Calculated properties

1. Ga1 O5 Sc1 Sr2 (space group Ima2), neutral V(Sc) center, Sc-rich: r2SCAN formation energy of the unrelaxed defect 14.96 eV, Δμ_tot 1 μ_B
2. Mg2Ge2As3P (space group C2), (100) surface, ending in half a plane of As over MgGe, from the bulk band edges: HSE06 EA 3.78 eV
3. Ca3Ge0.476Pb0.524O (space group Pm-3m), chemically disordered alloy: HSE06 computed VBM–CBM gap 0.44 eV
4. As1 Ga4 P3 (space group P-43m): r2SCAN E_above_hull 6 meV per atom, cohesive energy 3.55 eV/atom, crystallographic density D_x 4.45 g/cm3